r²SCAN-D4//ωB97X-D3(BJ) gives the gas-phase dissociative electron attachment e⁻ + Al(CH2Ph)Cl2 → Al(CH2Ph)Cl⁻ + Cl (remark: not checked against measurements) a thermochemical threshold at 0 K of 3.31 eV.
ωB97M-V//ωB97X-D3(BJ) predicts that the gas-phase dissociative electron attachment e⁻ + ReO2 → ReO⁻ + O (remark: not checked against measurements) has a thermochemical threshold at 0 K of 4.93 eV.
CCSD(T)//ωB97X-D3(BJ) predicts that WF3⁻ formation through loss of neutral NH2 in DEA to gaseous WF3(NH2) (remark: not checked against measurements) has a thermochemical threshold at 0 K of 2.51 eV.
B2GP-PLYP-D3(BJ)//ωB97X-D3(BJ) predicts that the gas-phase dissociative ionization e⁻ + SiF4(py) → SiF4 + pyridine⁺ + 2 e⁻ (py: pyridine) (remark: not checked against measurements) has a thermochemical threshold at 0 K of 9.49 eV.
B2GP-PLYP-D3(BJ)//ωB97X-D3(BJ) predicts that the gas-phase ion-pair formation e⁻ + HfCpCl3 → HfCl3⁺ + Cp⁻ + e⁻ (remark: not checked against measurements) has a thermochemical threshold at 0 K of 10.61 eV.
PBE0-D3(BJ)//ωB97X-D3(BJ) predicts that the gas-phase EI fragmentation pathway YBr2(NH2) + e⁻ → YBr(NH2) + Br⁺ + 2e⁻ (remark: not checked against measurements) has a thermochemical threshold at 0 K of 16.45 eV.
r²SCAN-D4//ωB97X-D3(BJ) predicts that the gas-phase dissociative electron attachment e⁻ + W(NtBu)(NMe2) → W(NMe2) + NtBu⁻ (remark: not checked against measurements; a ground state's spin is unsure) has a thermochemical threshold at 0 K of 5.25 eV.
ωB97M-V//ωB97X-D3(BJ) predicts that the gas-phase dissociative ionization e⁻ + Ta(iPr)F4 → Ta(iPr)F3⁺ (rearranged) + F + 2 e⁻ (remark: not checked against measurements) has a thermochemical threshold at 0 K of 12.72 eV.
r²SCAN-D4//ωB97X-D3(BJ) predicts that the gas-phase dissociative electron attachment e⁻ + Mo(CO)5(CNMe) → Mo(CO)5 + CNMe⁻ (as loosely held pieces) (CNMe: methyl isocyanide) (remark: not checked against measurements) has a thermochemical threshold at 0 K of 2.01 eV.
B2GP-PLYP-D3(BJ)//ωB97X-D3(BJ) gives the gas-phase EI fragmentation pathway SeHBr + e⁻ → SeH + Br⁺ + 2e⁻ (remark: not checked against measurements) a thermochemical threshold at 0 K of 13.69 eV.
r²SCAN-D4//ωB97X-D3(BJ) gives the gas-phase dissociative ionization e⁻ + PtCl2(CO) → PtCl2 + CO⁺ + 2 e⁻ (remark: not checked against measurements) a thermochemical threshold at 0 K of 15.60 eV.
r²SCAN-D4//ωB97X-D3(BJ) gives the gas-phase ion-pair formation e⁻ + MoCpCl2 → MoCl2⁻ + Cp⁺ + e⁻ (remark: not checked against measurements) a thermochemical threshold at 0 K of 9.52 eV.
PBE0-D3(BJ)//ωB97X-D3(BJ) gives the gas-phase EI fragmentation pathway InF(OH) + e⁻ → In(OH) + F⁺ + 2e⁻ (remark: not checked against measurements) a thermochemical threshold at 0 K of 20.26 eV.
B2GP-PLYP-D3(BJ)//ωB97X-D3(BJ) predicts that the gas-phase dissociative ionization e⁻ + SiH2(py) → SiH2 + pyridine⁺ + 2 e⁻ (py: pyridine) (remark: not checked against measurements) has a thermochemical threshold at 0 K of 10.45 eV.
ωB97M-V//ωB97X-D3(BJ) gives Fe(CO)3⁻ formation through loss of neutral C2H4 in DEA to gaseous Fe(C2H4)(CO)3 (remark: not checked against measurements; a ground state's spin is unsure) a thermochemical threshold at 0 K of -0.24 eV.
B2GP-PLYP-D3(BJ)//ωB97X-D3(BJ) predicts that the gas-phase EI fragmentation pathway NbOF3 + e⁻ → NbOF2 + F⁺ + 2e⁻ (remark: not checked against measurements) has a thermochemical threshold at 0 K of 23.59 eV.
B2GP-PLYP-D3(BJ)//ωB97X-D3(BJ) gives the electron-induced ion-pair dissociation of gaseous AlH2(OH2) into H2O⁺ and AlH2⁻ (remark: not checked against measurements) a thermochemical threshold at 0 K of 12.14 eV.
ωB97M-V//ωB97X-D3(BJ) gives CoI⁻ formation through loss of neutral CO in DEA to gaseous CoI(CO) (remark: not checked against measurements; a ground state's spin is unsure) a thermochemical threshold at 0 K of 0.10 eV.
PBE0-D3(BJ)//ωB97X-D3(BJ) gives the gas-phase dissociative ionization e⁻ + HfCp(OMe) → HfCp⁺ + OCH3 + 2 e⁻ (remark: not checked against measurements; a ground state's spin is unsure) a thermochemical threshold at 0 K of 11.01 eV.
PBE0-D3(BJ)//ωB97X-D3(BJ) gives the SbHF⁺ + H + 2e⁻ channel in electron ionization of gaseous SbH2F (remark: not checked against measurements) a thermochemical threshold at 0 K of 11.38 eV.
ωB97M-V//ωB97X-D3(BJ) predicts that the gas-phase dissociative ionization e⁻ + GeH2MeCl → GeHMeCl⁺ + H + 2 e⁻ (remark: not checked against measurements) has a thermochemical threshold at 0 K of 10.87 eV.
CCSD(T)//ωB97X-D3(BJ) predicts that the polar dissociation of an isolated PHCl molecule to PCl⁺ and H⁻ by electron impact (remark: not checked against measurements) has a thermochemical threshold at 0 K of 11.48 eV.
r²SCAN-D4//ωB97X-D3(BJ) gives the gas-phase dissociative ionization e⁻ + Pt(O2CH)2 → Pt(O2CH) + O2CH⁺ (rearranged) + 2 e⁻ (remark: not checked against measurements) a thermochemical threshold at 0 K of 12.48 eV.
B2GP-PLYP-D3(BJ)//ωB97X-D3(BJ) predicts that the gas-phase dissociative ionization e⁻ + Ir(EtCp)2 → Ir(EtCp) + EtCp⁺ + 2 e⁻ (remark: not checked against measurements; a ground state's spin is unsure) has a thermochemical threshold at 0 K of 12.74 eV.
B2GP-PLYP-D3(BJ)//ωB97X-D3(BJ) predicts that the AsBr2⁺ + Br + 2e⁻ channel in electron ionization of gaseous AsBr3 (remark: not checked against measurements) has a thermochemical threshold at 0 K of 10.87 eV.
ωB97M-V//ωB97X-D3(BJ) gives the gas-phase dissociative ionization e⁻ + GaMe2(NC4H8) → GaMe2⁺ + NC4H8 + 2 e⁻ (ligand: pyrrolidino) (remark: not checked against measurements) a thermochemical threshold at 0 K of 9.23 eV.
r²SCAN-D4//ωB97X-D3(BJ) predicts that the dissociative ionization channel e⁻ + Mg(O2CH) → O2CH⁺ + Mg + 2e⁻ (gas phase, rearranged cation) (remark: not checked against measurements) has a thermochemical threshold at 0 K of 11.50 eV.
r²SCAN-D4//ωB97X-D3(BJ) predicts that the gas-phase ion-pair formation e⁻ + ZnEt(OtBu) → Zn(OtBu)⁻ + C2H5⁺ + e⁻ (remark: not checked against measurements) has a thermochemical threshold at 0 K of 9.40 eV.
PBE0-D3(BJ)//ωB97X-D3(BJ) gives the gas-phase dissociative electron attachment e⁻ + CoCl2(NMe3) → CoCl(NMe3) + Cl⁻ (remark: not checked against measurements) a thermochemical threshold at 0 K of 0.32 eV.
B2GP-PLYP-D3(BJ)//ωB97X-D3(BJ) gives the gas-phase dissociative electron attachment e⁻ + Sb(OH) → Sb⁻ + OH (remark: not checked against measurements) a thermochemical threshold at 0 K of 2.06 eV.
CCSD(T)//ωB97X-D3(BJ) predicts that the gas-phase dissociative ionization e⁻ + Ir(chd) → Ir + chd⁺ + 2 e⁻ (chd: 1,3-cyclohexadiene) (remark: not checked against measurements; some of this molecule's thresholds have a large triples correction; includes a large, rough spin-orbit shift) has a thermochemical threshold at 0 K of 10.69 eV.
B2GP-PLYP-D3(BJ)//ωB97X-D3(BJ) predicts that the gas-phase ion-pair formation e⁻ + Ge(OH) → Ge⁺ + OH⁻ + e⁻ (remark: not checked against measurements) has a thermochemical threshold at 0 K of 10.21 eV.